DFT results

At the r2SCAN with HSE06 band edges level, Mn on Hf's site in BaHf2O5 (C2/m) (site 4i at 0.46 0 0.29, in the growth that favours it most) (remark: further charges may be stable) shows a defect formation energy at the valence band maximum (q = +3) of -0.36 eV, a defect formation energy at the valence band maximum (q = +2) of -0.40 eV, a defect formation energy at the valence band maximum (q = +1) of 0.17 eV, a defect formation energy at the valence band maximum (q = 0) of 1.19 eV, a defect formation energy at the valence band maximum (q = -1) of 3.31 eV and a defect formation energy at the valence band maximum (q = -2) of 6.68 eV. According to r2SCAN with HSE06 band edges, the v$_\text{Nb}$ defect in CuNbO$_{3}$ (C2/m) (Wyckoff position 4h (0, 0.2, 0.5), at the chemical potential limit most favourable to the defect) has a defect formation energy at the valence band maximum (q = 0) of 5.91 eV and a defect formation energy at the valence band maximum (q = -5) of 8.99 eV.